CuGeO3 (P21/m)
functional: HSE06, on the structure from r2SCAN+U+rVV10
optical dielectric constant ε_∞ calculated with HSE06: 3.52
lab value: CuGeO3 (Pmma): electronic permittivity 3 (along y, axis labelled y in source)

CsK7Si8 (Pa-3)
functional: HSE06, on the structure from r2SCAN+rVV10
optical dielectric constant ε_∞ calculated with HSE06: 5.23

GdSb17As6TeS35 (P1, #1)
functional: HSE06, on the structure from r2SCAN+rVV10
optical dielectric constant ε_∞ calculated with HSE06: 9.66